Crystal, System, Functional, Remark, Harmonic frequency [cm⁻¹]
(101) surface of α-cristobalite SiO2 with 4.9 Q³ silanols/nm², "band of the O-H stretch of OH bonded to Si (one mode per cell) at the reacting site before the step O-SiMe3* + AlMe2(OiPr) → O-AlMe(OiPr)* + SiMe4 (earlier: SiMe3(NMe2) binds at O-H and loses NMe2 as HNMe2), 1.6 nm² cell", rev-vdW-DF2, such values missed their lab check in r2SCAN+rVV10, 3653